[r2SCAN meta-GGA] a-InGaZnO4 obtained at a quenching rate of 270 K ps⁻¹, O atom (bonded to 3 In and 1 Zn; 3.30 Å from the defect) at interstitial H (charge -1; as a hydroxyl; nearest metals Zn at 2.3 Å, In at 2.5 Å, In at 2.6 Å, In at 2.7 Å and In at 2.9 Å) (remark: such values missed their lab check; a learned potential made the glass; metals trap two of the electrons, and in HSE06 such forms are almost never as stable as charge +1): nuclear quadrupole coupling constant C_Q of ¹⁷O = -2.60 MHz, electric field gradient asymmetry parameter = 0.42